Simulation summary

1. lithium calcium chloride (LiCaCl$_{3}$) (R3c): rev-vdW-DF2 bulk modulus 28 GPa
2. Mn-Co-Pt compound Mn$_{5}$CoPt$_{2}$ (I4/mmm): PBEsol (remark: doubtful) bulk modulus 217 GPa
3. platinum germanide (Pt$_{5}$Ge) (C2/m): MACE-MPA-0 (machine-learned potential) bulk modulus 216 GPa
4. Ca-Y-Cu-Ga compound CaYCuGa (F$\bar{4}$3m): PBEsol bulk modulus 60 GPa
5. Sc$_{2}$Se$_{2}$Te (Immm): PET-OMat-S (machine-learned potential) bulk modulus 44 GPa
6. Ti-Ir-Pt compound Ti$_{4}$IrPt (P4/mmm): HSE06 bulk modulus 192 GPa
7. Ga5P4Bi (R3m): SevenNet-0 (machine-learned potential) bulk modulus 57 GPa
8. Sc2NiPtSb2 (P-4m2): r2SCAN bulk modulus 117 GPa
9. Ta-Ru-Ir-Al compound TaRuIrAl (Pmmm): PBEsol bulk modulus 260 GPa
10. Hf-Rh-Au compound Hf$_{2}$RhAu$_{3}$ (P4mm): HSE06 bulk modulus 176 GPa
11. Cd$_{4}$Zn$_{2}$Se$_{3}$STe$_{2}$ (C2): MACE-MPA-0 (machine-learned potential) bulk modulus 43 GPa
12. Si4Se7S (P3m1): LDA bulk modulus 42 GPa